First-principles data

Task: estimate the WC result for orthorhombic Li3Ti3Ir3SnSi2 (Imm2) (remark: doubtful: it includes the strain energy of another functional's geometry).
Answer: ΔE_mix vs. F-43m LiTiIrSn and F-43m LiTiIrSi 10.98 meV per atom